ScMg2Ge (space group P4/mmm, no. 123)
functional: HSE06
ΔH_f: -0.38 eV per atom

Li2SiO3 (space group Cc, no. 9)
functional: r2SCAN
static ε_r: 5.8
experimental value: Li2SiO3 (Cmc21): static permittivity 6.7 (1 kHz to 10 MHz)

Zn7P (space group Fm-3m)
functional: r2SCAN
ΔH_f: 0.11 eV per atom

WNb2CN2 (space group Amm2, no. 38), sheared by +1.5% between the [010] and [001] axes
functional: PBEsol
wavenumber of the lowest-lying optical phonon at the Brillouin zone centre (negative if imaginary): 158.1 1/cm